Si(100)-(2×1) passivated with one F per dimer atom (two per dimer), etch step (*Si)SiF3 → *SiF + SiF2(g) (SiF2 leaving; once the site has reacted with 2 F2; Ge in place of one of the site's Si neighbours), cell area 1.18 nm²
functional: r²SCAN+rVV10
zero-point correction to the activation barrier: -0.05 eV
zero-point correction to the reaction energy (to the separated products): -0.09 eV